DFT results

## Mn2GeSe4 [I-42m]
PBEsol results
lowest optical phonon at the zone centre (negative if imaginary): 47.03 cm⁻¹

## tetragonal Cs$_2$MoOBr$_5$ [I4mm, #107]
r2SCAN results
lowest optical phonon at the zone centre (negative if imaginary): 10.95 cm⁻¹

## cubic Rh$_4$Sn$_3$Pb$_5$ [P$\bar{4}$3m, #215], -1.2% uniaxial strain along [110]
r2SCAN results
lowest optical phonon at the zone centre (negative if imaginary): 45.55 cm⁻¹

## trigonal In$_2$Ga$_2$As$_3$Sb [P3m1, #156], -0.5% biaxial strain in the (0001) plane
PET-OMat-S (machine-learned potential) results
lowest optical phonon at the zone centre (negative if imaginary): 30.61 cm⁻¹

## Cd2SeTe [P3m1]
LDA results
lowest optical phonon at the zone centre (negative if imaginary): 29.12 cm⁻¹

## full-Heusler Co$_2$FeAl, +1.5% uniaxial strain along [111], other dimensions held
PBEsol results
lowest optical phonon at the zone centre (negative if imaginary): 232.9 cm⁻¹

## orthorhombic CsRb$_2$KH$_4$ [Cmmm, #65]
PBEsol results
lowest optical phonon at the zone centre (negative if imaginary): 42.16 cm⁻¹

## B19 WIr [Pmma], +1.5% biaxial strain in the (100) plane
PET-OMat-S (machine-learned potential) results
lowest optical phonon at the zone centre (negative if imaginary): 83.14 cm⁻¹

## orthorhombic Hf$_2$ZrTa$_3$Ti$_6$ [Cmmm, #65], on the lattice of Hf2ZrTa3Mn6
r2SCAN results
lowest optical phonon at the zone centre (negative if imaginary): 29.44 cm⁻¹

## monoclinic In$_4$Al$_3$P$_6$Bi [Cm, #8]
r2SCAN results
lowest optical phonon at the zone centre (negative if imaginary): 42.00 cm⁻¹

## In4SnS3 [I4/mmm]
HSE06 results
lowest optical phonon at the zone centre (negative if imaginary): -40.86 cm⁻¹

## trigonal HfRuI$_6$ [P$\bar{3}$1m, #162], +1.5% biaxial strain in the (0001) plane, other dimensions held
LDA results
lowest optical phonon at the zone centre (negative if imaginary): -55.45 cm⁻¹

## In2SiS [R-3m]
r2SCAN results
lowest optical phonon at the zone centre (negative if imaginary): 76.68 cm⁻¹

## C16 Zr$_2$Ni [I4/mcm, #140]
MACE-MPA-0 (machine-learned potential) results
lowest optical phonon at the zone centre (negative if imaginary): 81.08 cm⁻¹

## trigonal Li$_3$LaAs$_2$ [P$\bar{3}$m1, #164]
optB88-vdW results
lowest optical phonon at the zone centre (negative if imaginary): 109.0 cm⁻¹

## Pb2LaTaO6 [R-3]
PBEsol results
lowest optical phonon at the zone centre (negative if imaginary): 54.25 cm⁻¹
mean electronic relative permittivity: 6.149
long-wavelength refractive index (mean over directions): 2.480
birefringence (extraordinary less ordinary index): 0.057

## monoclinic C$_2$H$_3$AgClN [P2$_1$/m, #11], at 6 GPa
rVV10 results
lowest optical phonon at the zone centre (negative if imaginary): 40.16 cm⁻¹

## orthorhombic Mn$_4$Zn$_3$GaSi$_4$ [Amm2, #38], on the lattice of Mn4Zn3GaGe4
PET-OMat-S (machine-learned potential) results
lowest optical phonon at the zone centre (negative if imaginary): 93.17 cm⁻¹

## triclinic CoZnI$_3$Br [P1, #1]
r2SCAN+D3(BJ) results
lowest optical phonon at the zone centre (negative if imaginary): 43.39 cm⁻¹

## VPd2Cu [P4/mmm]
HSE06 results
lowest optical phonon at the zone centre (negative if imaginary): 102.1 cm⁻¹

## trigonal HgCd$_2$Zn$_3$Te$_6$ [P3m1, #156]
PET-OMat-S (machine-learned potential) results
lowest optical phonon at the zone centre (negative if imaginary): 18.09 cm⁻¹

## tetragonal LaRh$_2$Si$_2$C [I4/mmm, #139]
PBEsol results
lowest optical phonon at the zone centre (negative if imaginary): 99.44 cm⁻¹

## monoclinic MgPb$_3$S$_4$ [C2/m, #12]
PBEsol results
lowest optical phonon at the zone centre (negative if imaginary): 50.50 cm⁻¹

## A15 Nb$_3$Ir, +0.5% biaxial strain in the (001) plane
r2SCAN results
lowest optical phonon at the zone centre (negative if imaginary): 111.3 cm⁻¹